Within PBEsol, Mg2Si2AsP3 (C2) is found to have a P–neighbour distance averaged over the 2 closest atoms of 2.251 Å and an As–neighbour distance averaged over the 2 closest atoms of 2.345 Å.